[HSE06] triclinic Ag2Mn3(P2O7)2 (P-1): electronic permittivity = 3.06, refractive index = 1.75, birefringence = 0.017, reflectance below the gap = 0.074, electronic polarisability = 26.6 Å³ per formula unit
[HSE06] trigonal LaPdSbO6 (P312): electronic permittivity = 4.56, refractive index = 2.14, birefringence = 0.250, reflectance below the gap = 0.131, electronic polarisability = 16.1 Å³ per formula unit
[HSE06] Rb2(OH)Br (P21/m): electronic permittivity = 2.41, refractive index = 1.55, birefringence = 0.012, reflectance below the gap = 0.047, electronic polarisability = 9.74 Å³ per formula unit
[HSE06] CuC2O2N2H10Cl2 (P-1): electronic permittivity = 2.86, refractive index = 1.69, birefringence = 0.114, reflectance below the gap = 0.066, electronic polarisability = 15.9 Å³ per formula unit
[r2SCAN] monoclinic Pb3Ga10GeO20 (C2/m): electronic permittivity = 3.92, ionic permittivity = 16.9, refractive index = 1.98, birefringence = 0.031, reflectance below the gap = 0.108, electronic polarisability = 52.1 Å³ per formula unit
[HSE06] Hf3ZrO8 (P1): electronic permittivity = 4.49, refractive index = 2.12, birefringence = 0.049, reflectance below the gap = 0.129, electronic polarisability = 17.2 Å³ per formula unit
[HSE06] tetragonal Ag2SiP2 (I-42d): electronic permittivity = 11.3, refractive index = 3.36, birefringence = 0.026, reflectance below the gap = 0.294, electronic polarisability = 17.0 Å³ per formula unit
[HSE06] monoclinic FeCr2SeS3 (Cm): electronic permittivity = 9.29, refractive index = 3.05, birefringence = 0.259, reflectance below the gap = 0.256, electronic polarisability = 21.6 Å³ per formula unit
[HSE06] tetragonal tritin tetroxide (Sn3O4) (P42/mbc): electronic permittivity = 4.92, refractive index = 2.22, birefringence = 0.041, reflectance below the gap = 0.143, electronic polarisability = 15.8 Å³ per formula unit
[r2SCAN] orthorhombic MgP2 (Pna21): electronic permittivity = 6.79, ionic permittivity = 1.70, refractive index = 2.61, birefringence = 0.304, reflectance below the gap = 0.198, electronic polarisability = 10.9 Å³ per formula unit
[r2SCAN and HSE06] triclinic Ag3Hf2F14 (P-1): electronic permittivity = 2.71, ionic permittivity = 5.37, refractive index = 1.65, birefringence = 0.183, reflectance below the gap = 0.060, electronic polarisability = 24.4 Å³ per formula unit
[r2SCAN+rVV10 and HSE06] orthorhombic Ba5Fe4S11 (Pmn21): electronic permittivity = 5.60, ionic permittivity = 7.26, refractive index = 2.37, birefringence = 0.075, reflectance below the gap = 0.165, electronic polarisability = 74.2 Å³ per formula unit